Calculations on the neutral point defect V_Pt in fcc platinum (27-atom cell, from the pure elements) with GFN1-xTB (tight binding) yield a defect formation energy of -0.30 eV. In experiments on Pt (fcc, Fm-3m), the vacancy formation energy is 1.49 eV (monovacancy, from mono- and divacancy analysis of self-diffusion).